DFT-r2SCAN gives the (110) surface of VW in Fd-3m a work function Φ of 4.88 eV.